DFT results

When Be in solid solution in NiSi (nickel monosilicide) [Pnma] (chemical-potential range limited by precipitation of the pure elements or by vacancies forming spontaneously, without other compounds as competing phases) is calculated with r²SCAN (remark: this method missed its lab check), the equilibrium activation energy for diffusion by the Si vacancy mechanism, relative to its most stable site (Ni-rich limit) is 1.75 eV and the activation energy for Si-vacancy-mediated diffusion at equilibrium under Si-rich conditions, referenced to the most stable site is 2.69 eV.
We ran optB86b-vdW on r²SCAN geometries on Ga in solid solution in RhSi (rhodium silicide) [Pnma] (chemical-potential range limited by precipitation of the pure elements or by vacancies forming spontaneously, without other compounds as competing phases) (remark: the same calculation in r2SCAN missed its lab check) and found that its equilibrium activation energy for diffusion by the Si vacancy mechanism, relative to its most stable site (Rh-rich limit) is 2.29 eV and its activation energy for Si-vacancy-mediated diffusion at equilibrium under Si-rich conditions, referenced to the most stable site is 3.86 eV.